reactant complex (RC) for the ligand-exchange reaction ReCl$_5$ + SiH$_2$Cl$_2$ → ReHCl$_4$ + SiHCl$_3$ in the gas phase, 2S+1 = 3 / ωB97X-D3(BJ) / entropy at 298 K and 1 bar relative to the separated reactants: -136.1 J/(mol K) / total Hirshfeld charge on the first reactant's atoms: 0.08 e / net spin population on the first reactant's atoms: 1.99
intermediate of the gas-phase ligand exchange MoO2(acac)2 + BH3 → MoH(O)2(acac) + BH2OC(CH3)(CHC(CH3)(O)), singlet, with both the old and the new bonds; acac: acetylacetonate / ωB97X-D3(BJ) / entropy at 298 K and 1 bar relative to the separated reactants: -157.4 J/(mol K) / total Hirshfeld charge on the first reactant's atoms: 0.33 e
product complex of the gas-phase ligand exchange Ir(EtCp)(CO)2 + Al(CH3)3 → Ir(CH3)(CO)2 + Al(EtCp)(CH3)2, S = 0 / ωB97X-D3(BJ) / entropy at 298 K and 1 bar relative to the separated reactants: -196.8 J/(mol K) / Ir-Al distance (additional bond between the two reactants): 2.44 Å / Ir-Al Mayer bond order (additional bond between the two reactants): 0.65 / total Hirshfeld charge on the first reactant's atoms: 0.15 e
pre-reaction complex of the gas-phase oxidative addition Mo(CH$_2$CHCHCH$_2$)$_2$ + HCl → MoH(CH$_2$CHCHCH$_2$)$_2$Cl, 2S+1 = 3 / ωB97X-D3(BJ) / entropy at 298 K and 1 bar relative to the separated reactants: -109.8 J/(mol K) / total Hirshfeld charge on the first reactant's atoms: 0.03 e / net spin population on the first reactant's atoms: 1.98
the reactant complex of the gas-phase reaction Ru(acac)2(CO) + C6H5OH → RuH(OC6H5)(acac)2(CO), singlet; second reactant: a molecular model of a phenolic hydroxyl; surface modeled: an oxidised carbon mask, or a resist; acac: acetylacetonate / ωB97X-D3(BJ) / entropy at 298 K and 1 bar relative to the separated reactants: -181.7 J/(mol K) / total Hirshfeld charge on the first reactant's atoms: -0.16 e
initial complex formed between Si(OCH$_3$)(OH)$_3$ and H$_2$O in the gas phase before protolytic cleavage to Si(OH)$_4$ and CH$_3$OH, S = 0 / ωB97X-D3(BJ) / entropy at 298 K and 1 bar relative to the separated reactants: -135.8 J/(mol K) / total Hirshfeld charge on the first reactant's atoms: -0.03 e
the reactant complex of the gas-phase protolysis Ti(CH3)Cl3 + (CH3)2NNH2 → Ti(CH3N(CH3)NH)(CH3)Cl2 + HCl, singlet / ωB97X-D3(BJ) / entropy at 298 K and 1 bar relative to the separated reactants: -190.1 J/(mol K) / total Hirshfeld charge on the first reactant's atoms: -0.41 e
exit-channel complex of the gas-phase RuOF$_4$ + AlH(CH$_3$)$_2$ → RuH(O)F$_3$ + Al(CH$_3$)$_2$F ligand exchange, S = 0 / ωB97X-D3(BJ) / entropy at 298 K and 1 bar relative to the separated reactants: -165.7 J/(mol K) / F-Al distance (additional bond between the two reactants): 1.85 Å / F-Al Mayer bond order (additional bond between the two reactants): 0.50 / total Hirshfeld charge on the first reactant's atoms: -0.15 e